Computed values

r²SCAN+rVV10 predicts that VCs<sub>2</sub>Cl<sub>4</sub>F<sub>2</sub> (C2/m, #12) has a highest magnetic moment on any atom of 0.73 μ_B, a magnetisation μ<sub>0M</sub> of 0.00 T and an energy of the lowest non-ferromagnetic order relative to the ferromagnetic state of -1 meV per magnetic atom. r2SCAN gives copper hydroxyfluoride (Cc, #9) a highest magnetic moment on any atom of 0.71 μ_B, a magnetisation μ<sub>0M</sub> of 0.00 T and an energy of the lowest non-ferromagnetic order relative to the ferromagnetic state of -7 meV per magnetic atom. PBE predicts that CaMn3Fe3GeP3 (P-6m2) has a highest magnetic moment on any atom of 2.22 μ_B, a magnetisation μ<sub>0M</sub> of 0.75 T, an absolute DOS spin polarization at E<sub>F</sub> of 28 % and an energy of the lowest non-ferromagnetic order relative to the ferromagnetic state of 7 meV per magnetic atom. r2SCAN predicts that Ga<sub>2</sub>ZnCu<sub>2</sub>Cr (P4/mmm, #123) has a highest magnetic moment on any atom of 3.22 μ_B, a magnetisation μ<sub>0M</sub> of 0.00 T, an absolute DOS spin polarization at E<sub>F</sub> of 0.0 % and an energy of the lowest non-ferromagnetic order relative to the ferromagnetic state of -106 meV per magnetic atom.